{"formula": "free-standing (101) slab of tetragonal (P42/nmc) ZrO₂ with 6 cation layers", "case": "3.6 × 3.6 × 5.2 Å cell setting, bare surfaces, 2 Zr replaced by Dy in the 2nd cation layer and 1 O removed from the slab per 45 Å² cell", "xc": "r2SCAN on r2SCAN+rVV10 geometries", "remark": "not checked against measurements", "dopant solution energy per Dy atom, bixbyite Dy₂O₃ consumed and monoclinic ZrO₂ released [eV per Dy]": -0.584, "change in vacuum-level offset upon doping (face nearer the dopants minus far face) [eV]": -1.02}